{"compound": "gas-phase reaction Y(NH2)3 → Y(NH2)2 + NH2", "method": "a collision-limit estimate on r2SCAN-D4//PBE0-D3(BJ)", "remark": "not checked against measurements", "log10 k_∞ (s⁻¹), upper bound, 200 °C": -24.3, "log10 k_∞ (s⁻¹), upper bound, 300 °C": -16.8, "log10 k_∞ (s⁻¹), upper bound, 400 °C": -11.6}
{"compound": "gaseous CoCl2(tmeda)", "system": "name: dichloro(tetramethylethylenediamine)cobalt", "method": "binary-encounter-Bethe (BEB) theory on Hartree-Fock orbitals with an ωB97M-V threshold", "remark": "not checked against measurements; Hartree-Fock's electronic state may differ from DFT's", "Maxwellian electron-impact ionization rate coefficient at T_e = 2 eV [m³/s]": 5.9e-16, "Maxwellian electron-impact ionization rate coefficient at T_e = 3 eV [m³/s]": 4.9e-15, "Maxwellian electron-impact ionization rate coefficient at T_e = 5 eV [m³/s]": 3.3e-14, "Maxwellian electron-impact ionization rate coefficient at T_e = 10 eV [m³/s]": 1.8e-13}
{"compound": "Ruddlesden-Popper Sr4Zr3O10", "system": "stress-free, space group P21/c, the ideal Ruddlesden-Popper cell's axes a ≤ b, single domain at 0 K and fixed strain", "method": "GGA-PBEsol", "remark": "not checked against measurements; the Ruddlesden-Popper cell can't hold tilts that may lower it", "effective k value along b over ±1 MV/cm": 34.2, "P_ind along b at 1 MV/cm [μC/cm²]": 2.94, "energy-storage density W at E = 1 MV/cm (E ∥ b) [J/cm³]": 1.47}
{"compound": "aqueous oxidation of the Si-Si bond of SiH(OSiH3)2-SiH3 (a cluster model of silicon's native oxide) by HO2⁻", "system": "3 further explicit waters, etchant at 1 mol/L, multistep oxidation", "method": "PBE0-D3(BJ)/SMD//B3LYP-D4", "remark": "this method missed its lab check", "Gibbs free energy barrier at 25 °C (largest rise from the reactants or any preceding minimum) [kJ mol⁻¹]": 28.0, "per-bond log10 TST rate (rate in s⁻¹) for 1 M etchant at T = 25 °C": 7.9}
{"compound": "the product complex of the gas-phase ligand exchange Ru(C2H5)Cp(CO)2 + AlCl3 → RuCpCl(CO)2 + Al(C2H5)Cl2", "system": "singlet", "method": "ωB97X-D3(BJ)", "ruthenium–carbon distance for the bond that the reaction cleaves [angstrom]": 5.46, "bond order (Mayer) of the Ru–C bond broken on going from reactants to products": 0.00, "aluminum–chlorine distance for the bond that the reaction cleaves [angstrom]": 2.29, "bond order (Mayer) of the Al–Cl bond broken on going from reactants to products": 0.63, "d(Ru–Cl) for the bond formed by the reaction [angstrom]": 2.42, "Mayer bond order of the Ru–Cl bond formed in the reaction": 0.65}
{"compound": "gas-phase dissociative ionization e⁻ + ReO2(NMe2) → ReO(NMe2)⁺ + O + 2 e⁻", "method": "CCSD(T)//ωB97X-D3(BJ)", "remark": "not checked against measurements; some of this molecule's thresholds have a large triples correction", "thermochemical onset at 0 K [eV]": 14.69}
{"compound": "Al0.25Ga0.75N (000-1) face covered with adsorbed hydrogen", "system": "reaction Mg(C5H5)2(g) + H* → MgC5H5* + C5H6(g) (exchange with a surface group; the molecule's C atom bonds to the surface group's H atom, and the rest of the molecule stays on the surface) at a surface N atom, H on three top atoms in four, 1.04 nm² cell", "method": "transition-state theory on rev-vdW-DF2//r2SCAN+rVV10", "remark": "not checked against measurements; crowded by its periodic images; one random arrangement of the alloy", "log10[k(700 °C)/s⁻¹], starting from an intermediate": 6.1, "log10[k(900 °C)/s⁻¹], starting from an intermediate": 7.2, "log10[k(1100 °C)/s⁻¹], starting from an intermediate": 8.0}
{"compound": "Si", "system": "Cu interstitial defect, net spin 0 μB at charge +1 and 1 μB at charge 0", "method": "HSE", "remark": "depends on the cell's size", "donor level (+/0) above E_v [eV]": 1.04, "donor ionization energy (+/0) [eV]": 0.10, "experimental value": "Si (Fd-3m): defect level below the conduction band = 0.15 eV (for Cu, donor, interstitial Cu)"}
{"compound": "elementary step Hf(NH)I2* → HfI2* + NH* on HfN(100) with mixed Hf/N termination", "method": "rev-vdW-DF2", "remark": "this method puts whole depositions too far uphill; the program warned about an electronic state", "ΔE_r (each adsorbed species calculated separately) [eV]": 1.63}
{"compound": "elementary step SiH2Cl2* + * → SiH2Cl* + Cl* on Mo5Si3(110) with Si termination", "method": "harmonic transition-state theory on r2SCAN+rVV10//rev-vdW-DF2", "remark": "the same calculation in rev-vdW-DF2 missed its lab check on barriers; it probably has a faster way to split", "log10 of the rate constant of the forward reaction in s⁻¹ at 200 °C": 0.2, "log10 of the rate constant of the forward reaction in s⁻¹ at 300 °C": 2.4, "log10 of the rate constant of the forward reaction in s⁻¹ at 400 °C": 3.9, "log10 of the reverse rate constant in s⁻¹ at 300 °C, per site at unit coverages": -4.8, "log10 γ at 300 °C, γ = reaction probability per gas-surface collision": -1.3}
{"compound": "Cu in place of one Ni atom 3.8 Å below the Ni-terminated δ-Ni2Si(100) surface", "system": "axes b < a < c", "method": "rev-vdW-DF2", "remark": "this method missed its lab check on pure metals; the clean slab may be magnetic", "Cu-on-Ni substitutional formation energy E_form with chemical potentials from the elemental solids (Ni ferromagnetic) [eV]": 0.83}
{"compound": "an O vacancy near the interface of SiO2 on the polar faces of 4H-SiC (model 3)", "system": "1.7 Å into the amorphous SiO2 from interface 2, the C face, (000-1), of 4H-SiC against SiO2, at a site bonded to 2 Si", "method": "TASK", "remark": "one site in one model; shallow levels aren't counted", "lowest-energy charge state throughout the 4H-SiC gap [e]": 0.00}
{"compound": "the gas-phase reaction Ag(Me-amd) → Ag + Me-amd", "system": "Me-amd: N,N'-dimethylacetamidinato", "method": "r2SCAN-D4//PBE0-D3(BJ)", "remark": "not checked against measurements", "bond strength as the dissociation enthalpy at T = 298 K [kJ mol⁻¹]": 175.0}
{"compound": "GeO2/Ge(001) interface with a nearby oxygen vacancy", "system": "3.5 Å into the amorphous GeO2 from interface 2, at a site bonded to 2 Ge", "method": "HSE", "remark": "one site in one model; this method missed its lab check", "effective Hubbard correlation energy U of the defect at charge +1 [eV]": -0.55, "effective Hubbard correlation energy U of the defect at charge 0 [eV]": 1.92, "effective Hubbard correlation energy U of the defect at charge -1 [eV]": 0.35}
{"compound": "elementary step SiCl2F* + * → SiCl2* + F* on NiSi2(111) with Si termination", "method": "harmonic transition-state theory on r2SCAN+rVV10//rev-vdW-DF2", "remark": "the same calculation in rev-vdW-DF2 missed its lab check on barriers", "log10 of the rate constant of the forward reaction in s⁻¹ at 200 °C": 0.2, "log10 of the rate constant of the forward reaction in s⁻¹ at 300 °C": 2.4, "log10 of the rate constant of the forward reaction in s⁻¹ at 400 °C": 3.9, "log10 of the reverse rate constant in s⁻¹ at 300 °C, per site at unit coverages": 4.5}
{"compound": "reaction AlH3(N(CH3)3)* → AlH3* + N(CH3)3* on Al/Ni-terminated NiAl(110) precovered with 3.7 (Cp) per nm²", "system": "1.64 nm² cell", "method": "r2SCAN+rVV10//rev-vdW-DF2", "remark": "the same calculation in rev-vdW-DF2 missed its lab check on clean surfaces' barriers; only an estimate, as no saddle converged; the clean surface's cell may differ in width; the clean surface's value is doubtful", "E_TS(covered) − E_TS(clean), both relative to the gas phase [eV]": 1.12}
{"compound": "hydroxylated α-Al2O3(0001) surface with 15.3 bridging OH groups per nm²", "system": "band of the bend of OH bonded to two Al and Mo (2 modes per cell) at the reacting site after the step O-H* + O-MoF5* → (O)2MoF4* + HF (earlier: MoF6 binds at O-H and loses F as HF), 1.4 nm² cell", "method": "rev-vdW-DF2", "remark": "not checked against measurements; the product may have lower forms; less sure, as it couples to atoms that were held", "IR intensity per cell from the dynamic dipole normal to the surface [km/mol]": 5.7}
{"compound": "the gas-phase reaction HfCpCl3 + B(OH)(OSiH3)2 → Hf(OB(OSiH3)2)Cl3 + CpH", "system": "second reactant: a molecular model of boron's hydroxyl; surface modeled: silica", "method": "PBE0-D3(BJ)//ωB97X-D3(BJ)", "remark": "not checked against measurements; another of the model's groups binds in the highest saddle, which may lie too low; part of the path wasn't followed, so the barrier may be higher", "activation enthalpy at 298 K relative to the separated reactants on the singlet surface [kJ mol⁻¹]": 67.7}
{"compound": "(101) surface of α-cristobalite SiO2 with 4.9 Q³ silanols/nm²", "system": "band of the Si-O stretch of OH bonded to Si (mixed with the motion of the slab's own bonds; the higher in wavenumber of 2 such; one mode per cell) at the reacting site after the step O-SiH3* + H2O → O-SiH2(OH)* + H2 (earlier: SiH3(NiPr2) binds at O-H and loses NiPr2 as HNiPr2), 1.6 nm² cell", "method": "r2SCAN+rVV10", "remark": "such values missed their lab check in r2SCAN+rVV10; the product may have lower forms", "wave number (harmonic) [cm-1]": 959, "harmonic frequency ω of the deuterated analog (D for H) [cm-1]": 957}
{"compound": "4H-SiC", "space_group": "P63mc", "system": "interstitial N next to interstitial N, 4H polytype, charge 0, on the C site with 4 Si at 1.89 Å", "method": "r²SCAN", "net Bader charge of one carbon atom located 1.0 Å from the centre of the defect [e]": -0.62, "net Bader charge of one silicon atom located 1.3 Å from the centre of the defect [e]": 2.92, "net Bader charge of one silicon atom located 2.3 Å from the centre of the defect [e]": 2.74, "net Bader charge of one carbon atom located 2.5 Å from the centre of the defect [e]": -1.63, "net Bader charge of one carbon atom located 2.6 Å from the centre of the defect [e]": -2.79, "net Bader charge of one silicon atom located 2.6 Å from the centre of the defect [e]": 2.75}
{"compound": "(Li, Zr)-codoped w-GaN with Li on 4.17% and Zr on 8.33% of cation sites", "system": "stress-free, one quasi-random Ga42Zr4Li2N48 cell", "method": "LDA", "remark": "not checked against measurements", "v_L along c at constant D [km/s]": 7.52}
{"compound": "a-HfO2 (6.7 OH/nm²)", "system": "reaction C4H10O3P* + H* → C4H10 + HO3P* at a full inhibitor layer of butylphosphonic acid (bound by BuPO3H2 + OH* → PC4H10O3* + H2O; 3.3 per nm²), 1.19 nm² cell", "method": "transition-state theory on optB88-vdW//r2SCAN+rVV10", "remark": "r2SCAN+rVV10 missed its lab check on layers' densities and losses; one patch of a glass that a learned potential made; other bonds change too; the loss may only thin the layer; with estimated vibrations", "log10 of net reaction events per site per second at 150 °C, disregarding competing reactions": -25.0, "log10 of net reaction events per site per second at 250 °C, disregarding competing reactions": -17.6, "log10 of net reaction events per site per second at 350 °C, disregarding competing reactions": -12.6, "log10 of net reaction events per site per second at 450 °C, disregarding competing reactions": -8.9}
{"compound": "reaction cyclo[CH(SiH3)CHCHCHCH]* → cyclo[CH(SiH2)CHCHCHCH]* + H* on Si/Ti-terminated C54-TiSi2(131) (axes a < b < c)", "method": "harmonic transition-state theory on RPBE//rev-vdW-DF2", "log10 of the rate constant of the forward reaction in s⁻¹ at 200 °C": 13.0, "log10 of the rate constant of the forward reaction in s⁻¹ at 300 °C": 13.0, "log10 of the rate constant of the forward reaction in s⁻¹ at 400 °C": 13.1, "log10 γ at 300 °C, γ = reaction probability per gas-surface collision": -0.6}
{"compound": "amorphous In-Ga-Zn-O (In:Ga:Zn = 1:1:2)", "system": "O atom (neighbours Zn at 1.95 Å (which has 4 O), Zn at 1.98 Å (4 O), Zn at 1.98 Å (4 O), In at 2.24 Å (4 O); 3.75 Å from the defect) at an O vacancy (charge +1; the missing O was bonded to 2 In and 1 Ga; nearest metals In at 2.1 Å, Ga at 2.5 Å, In at 2.6 Å, Zn at 3.1 Å and In at 4.0 Å)", "method": "r²SCAN", "remark": "a learned potential made the glass; this form is never the stable one in HSE06", "integrated s spin density within the atom's PAW sphere [electrons]": 0.007, "on-site p spin magnetisation within the PAW radius [electrons]": 0.069}